First-principles data

Crystal & Space group & Functional & net spin moment [Bohr magnetons per atom] \\
\hline
CeRhAuSi (cerium rhodium gold silicide) & Cmcm, orthorhombic & DFT (r2SCAN) & 0.00 \\
InGaTe$_2$ (indium gallium telluride) & C2/c, monoclinic & r2SCAN+rVV10 & 0.00 \\